When Sn_{Nb} in tetragonal lanthanum niobate (#88) (1 in 4) is calculated with PBE, the unit cell dimension a is 5.457 angstrom, the length of lattice vector c is 11.72 angstrom, the mean distance between the dopant and its 4 nearest neighbours is 1.992 angstrom and the volume change per atom is 0.722 %. When orthorhombic Cd₃SeS₂(100) surface (#44) (6.3 Å film) is calculated with r2SCAN, the electron affinity χ is 4.0 eV. We ran r2SCAN on the (110) surface of Li2AgGe (Fm-3m) (6.6 Å film) and found that its mean density of states in a window of roughly ±0.2 eV centred on EF is 0.380 states/eV per atom. We ran SevenNet-0 (machine-learned potential) on monoclinic ordered Na₀.₅Li₀.₅AlSi₂O₆ (#5) and found that its vt (polycrystal) is 4.801 km s⁻¹ and its Debye characteristic temperature from elastic data is 730.0 K. We ran PBE on SnSiO4 (P-421m) and found that its unit cell dimension a is 4.525 angstrom, its length of lattice vector c is 5.975 angstrom, its ρ is 5.722 g/cm^3, its avg. NN distance rNN is 1.847 angstrom and its smallest interatomic separation is 1.807 angstrom. When tetragonal lithium iron arsenide(100) surface (#129) (7.6 Å film) is calculated with PBE, the surface energy σ is 1.1 J m⁻². We ran PBEsol on Sb_{Te} in trigonal ordered Cd₀.₅Zn₀.₅S₀.₇₅Te₀.₂₅ (#156) (1 in 4) (remark: doubtful: the moment doesn't fit the electron count, so bands are partly filled on this k-mesh) and found that its total spin moment per cell is 0.658 μB and its largest local spin magnetic moment μ_spin is 0.259 μB. When the (110) surface of Ta2MoCo (Fm-3m) (6.6 Å film) is calculated with PBE, the net spin moment is 0.1 μ_B/atom. We ran TPSS on Ge substituting for Ga in Cr3Ga (Pm-3n) (1 in 8) (remark: doubtful: it includes the strain energy of another functional's geometry) and found that its substitutional energy is -0.4 eV. When Al_{Zn} (site 1 of 5) in triclinic ordered Cd₀.₅Zn₀.₅S₀.₂Te₀.₈ (#1) (1 in 10) is calculated with PBEsol, the calculated maximum gap around the Fermi energy is 0.378 eV and the calculated energy separation between the highest filled and lowest empty states is 0.000 eV. We ran HSE06@PBE on monoclinic Ge₅SiP₆ (#8) and found that its calculated band-gap energy is 0.7 eV. When orthorhombic magnesium germanium nitride(100) surface (11.1 Å film) is calculated with PET-OMat-S (machine-learned potential), the surface energy σ is 1.6 J m⁻². When orthorhombic Ga₂AlP₃(100) surface (#44) (3.9 Å film) is calculated with LDA, the electron affinity χ is 4.0 eV. When Ti2N2O (Cmc21) is calculated with MACE-MPA-0+D3(BJ) (machine-learned potential), the atomic volume is 16 A^3/atom. When neutral V_{O} in orthorhombic lithium cuprate (#71) (25-atom cell, from the pure elements) is calculated with MACE-MPA-0+D3(BJ) (machine-learned potential), the defect formation enthalpy ΔHf is 3.1 eV. We ran SevenNet-l3i5 (machine-learned potential) on monoclinic ordered PdTe₀.₅Se₁.₅ (#4) and found that its atomic volume is 25 A^3/atom.